Computed values

At the HSE06 level, diffusion of the Ga_{C}-Vac_{C} complex in diamond-cubic C (q=-2, unpaired electrons: 1) (remark: r2SCAN's barrier changed by -0.39 eV from the smaller supercell to the larger, so it may not be converged in the cell's size; r2SCAN's value in the smaller cell, where this and the later corrections are taken, differs from the larger cell's by 0.33 eV; this method missed its lab check) shows a ΔEm for three-dimensional migration of 8.41 eV. According to HSE06, SrCuPS4(1 1 2) surface (I-4) (top layer S, then SrCuP, from the bulk band edges) has an ionization energy of 6.25 eV.